Computed values

Formula  System  Method  Remark  Result
α-cristobalite SiO2(101) with 4.9 single silanols per nm²  reaction O-SiH2I* + N2O → O-SiHI(OH)* + N2 (oxidant's insertion; following O-H* + SiH2I2 → O-SiH2I* + HI; the grafted Si is bonded to one O of the surface), 1.63 nm² cell  r2SCAN+rVV10  -  ZPE correction to the activation energy relative to the adsorbed state -0.09 eV; ΔZPE‡ relative to the separated reactants -0.07 eV; zero-point energy correction to the adsorption energy before reaction 0.02 eV; zero-point contribution to the reaction energy, with reactants and products each at infinite separation 0.01 eV
bare Ge(100), with buckled dimers (p(2×2))  reaction Ti(NMe2)3* → Ti(NMe2)2* + NMe2* (further dissociation; following Ti(NMe2)4 → Ti(NMe2)3* + NMe2*; the grafted Ti is bonded to one Ge of the surface), 1.28 nm² cell  r2SCAN+rVV10  the reference surface isn't in its lowest form  ZPE correction to the barrier -0.11 eV; change in the calculated reaction energy on including ZPE -0.07 eV
(0001) face of beta-Si3N4 carrying 6.0 NH2 and 6.0 NH groups per square nanometer  etch step (*N)2(*NH)SiF + HF(g) + MeOH(g) → (*N)2SiF2···*NH2 + CH3OH(g) (HF adding across the Si-N back bond (to *NH), with MeOH as the proton's relay), 1.50 nm² supercell  r2SCAN+rVV10  -  zero-point energy correction to the barrier relative to the adsorbed reactant -0.10 eV; ZPE correction to ETS (referenced to the separated reactants) 0.01 eV; ZPE correction to the coadsorption energy of both molecules before reaction 0.11 eV; ZPE contribution to the overall reaction energy (reactants and products both separated) 0.14 eV
fluorine-terminated m-HfO2(-111) with a F surface density of 18.3 nm⁻²  ligand transfer F* + SnCl2 → Cl* + SnFCl, which hands Cl to a top Hf atom (originally bonded to 5 F and 3 O), surface unit cell of 1.31 nm²  r2SCAN+rVV10  the saddle covers only part of the step; the starting site has a lower form; the surface is metastable, as it has a lower form  ZPE correction to the activation energy from the adsorbed state 0.00 eV; ZPE(TS) − ZPE(separated reactants) 0.03 eV
Si0.5Ge0.5(100)-(2×1), with one H on each dimer atom  etch step (*Ge)(*Si)GeF2 + HF(g) → (*Ge)GeF3 + *SiH (HF breaking the Ge-Si back bond; once the site has reacted with 1 HF), at the Ge that starts bonded to F at 1.75, F at 1.77, Si at 2.39 and Ge at 2.43 Å, whose 2.39 Å bond breaks, 1.22 nm² cell  r2SCAN+rVV10  one random arrangement of the alloy  zero-point energy correction to the barrier relative to the adsorbed reactant -0.15 eV; ZPE correction to ETS (referenced to the separated reactants) -0.08 eV; ZPE correction to the reactant adsorption energy 0.07 eV; ΔZPE of reaction, from isolated reactants to product 0.02 eV
H/Si(100)-(2×1) with one H at each end of every dimer  reaction Si-H* + SiH2(NEt2)2 → Si-NEt2* + SiH3(NEt2) (ligand's swap with surface hydrogen), 1.18 nm² surface cell  r2SCAN+rVV10  crowded by its periodic images  ZPE correction to the activation energy relative to the adsorbed state 0.00 eV; ΔZPE‡ relative to the separated reactants 0.00 eV